Calculated properties

FePS (P2_1/c) | DFT-r2SCAN | magnetic moment per atom 0.00 μB/atom
Ta2Ni3Rh3 (Amm2) | DFT-r2SCAN (remark: the magnetic order is undecided) | magnetic moment per atom 0.04 μB/atom